Tb3CuO6 (P-1) (gap: HSE06, wavelength: 207, period: 100, width: 30, height: 150) was studied in Meep, on r2SCAN+U with the gap of HSE06, where its wire grid polarizer contrast ratio at 207 nm equals 12.2 dB and its transmission of the wire grid at 207 nm equals 48 %.